[r2SCAN+D3(BJ)] Ta2PdSe6 [C2/m, #12], Bi_Se center (site 2 of 3), on 1 of 18 sublattice sites: mean density of states in a window of roughly ±0.4 eV centred on EF = 0.265 states/eV per atom
[LDA] Hf2Zr3NbN6 [P4mm, #99], C_N center (next to 1 Hf and 5 Zr), 16.7% C-doped: mean density of states in a window of roughly ±0.4 eV centred on EF = 0.292 states/eV per atom
[r2SCAN] Hf3CrAl3Ge2 [P31m, #157], v_Al^× center, 27-atom simulation cell: mean density of states in a window of roughly ±0.4 eV centred on EF = 0.500 states/eV per atom, electron spin polarization in an energy window around EF = -19.41 %, cell spin magnetic moment = 4.797 μ_B, maximum local spin moment = 2.618 μ_B
[vdW-DF-C09] LaCuIrGe2 [I-4m2, #119], Rh_Ir center, on 1 of 5 sublattice sites: mean density of states in a window of roughly ±0.4 eV centred on EF = 0.651 states/eV per atom